DFT results

Q: What does r2SCAN give for SrAg2P2 in I4/mmm?
A: The enthalpy of formation is -0.51 eV atom⁻¹.